Calculated properties

When the initial uptake of HfCl4 after the inhibitor 3-hexyne (100 Pa; a layer with a one-molecule gap in each cell wherever it stays) on bare Ru(0001) vs. a-HfO₂ (6.7 OH/nm²) (precursor at 10 Pa) is calculated with transition-state theory on r2SCAN+rVV10 (no better than guessing on published processes) (remark: this method missed its lab check on sticking probabilities; first steps on ideal surfaces, not a film's selectivity; one patch of a glass that a learned potential made; this approach missed its lab check on selectivity; uptake on HfO2 may be too high; uptake on Ru(0001) is rough), the orders of magnitude by which uptake on Ru(0001) is faster than on HfO₂ at 150 °C is -1.1.